Computed values

Formula, Symmetry, System, Functional, Remark, ⁸⁹Y hyperfine A-tensor eigenvalue of smallest magnitude [MHz], Intermediate-magnitude principal value of the ⁸⁹Y hyperfine tensor [MHz], Largest-magnitude principal value of the ⁸⁹Y hyperfine tensor [MHz]
cubic yttrium(III) oxide, "Ia-3, No. 206", "yttrium-site vacancy neighboring hydrogen in an interstitial position, charge -1, spin 1/2, on the Y site with 6 O at a mean 2.28 Å, about C1 symmetry, nucleus: Y with 6 O at 2.19 to 2.31 Å, 2.29 Å from the atom with the most spin", hybrid DFT (HSE06), this charge is never the stable one; the isotropic part lacks core polarization, 7.33, 7.54, 7.99
monoclinic zirconium oxide, -, "chlorine-on-oxygen substitution neighboring an yttrium-on-zirconium substitution, charge +1, spin 1/2, on the O site with 3 Zr at a mean 2.09 Å, about C1 symmetry, nucleus: Y with 6 O at 2.17 to 2.36 Å and 1 Cl at 2.74 Å, part of the defect, 3.76 Å from the atom with the most spin", hybrid DFT (HSE06), this charge is never the stable one; the isotropic part lacks core polarization, 0.22, 0.34, 0.41